{"compound": "3C-silicon carbide", "system": "C-site vanadium, defect charge +1, spin moment 2 μ_B, off-center V in a vacancy-interstitial-like configuration", "method": "r2SCAN + T-matrix", "remark": "not checked against measurements; the defect's scattering is probably a little low; a charged defect's resonance can depend on the cell's size; leaves out scattering by the defect's spin or reorientation", "lowest resonant phonon-scattering frequency, sharp or broad, from the scattering phase shifts [THz]": 3.8}